Computed values

r2SCAN gives Cu<sub>i</sub> in Li3 Nb1 S8 Zn4 (#81) a change of the cell's net moment with one Cu atom added of 1 μB.
r2SCAN predicts that Al1 F6 In1 (#148) has a density of 4.25 g/cm³, an energy above competing phases of 0 meV/atom and a cohesive energy of 4.75 eV/atom.
r2SCAN, without spin-orbit coupling, over all directions predicts that Ge11 O48 Sn12 Te1 (#10) has a mean electron mass of 0.52 m_e.
HSE06 predicts that O7 P2 Th1 (#63) has a computed least direct gap of 7.27 eV and a computed band gap with spin-orbit coupling of 7.27 eV.
r2SCAN predicts that Li6 O7 Pb2 (#2) has a bulk modulus of 63 GPa.
r2SCAN predicts that LiNd2I3 (I4/mmm) has a density of 5.51 g/cm³ and an energy above competing phases of 89 meV/atom.
r2SCAN gives Mn1 Os2 (001) (#10) a surface energy of 2.91 J/m2.
r2SCAN predicts that Ge1 Rh1 Tm1 (#62) (remark: 4f moments left out) has a net moment of 0.00 μB/atom.
r2SCAN+rVV10 gives As1 Ga1 Rh2 (#26) a net moment of 0.00 μB/atom.
r2SCAN gives Hf1 Ho2 Mg1 O6 (#14) an energy of formation of -3.69 eV/atom.
r2SCAN predicts that BaBe2(PO4)2 (P-3) has a volume of 12.7 Å³/atom.
r2SCAN+rVV10 predicts that the (10-12) surface of Th5Bi3 (P63/mcm) has a surface energy of 1.08 J/m2.